DFT results

r2SCAN+rVV10 gives Ti₄PbC₂Se (space group P6̄m2, no. 187) a density of states within about 0.2 eV of the Fermi level of 0.447 states/eV per atom.
PBEsol predicts that PtTaF6 (space group Fm-3m) has a density of states within about 0.2 eV of the Fermi level of 0.930 states/eV per atom.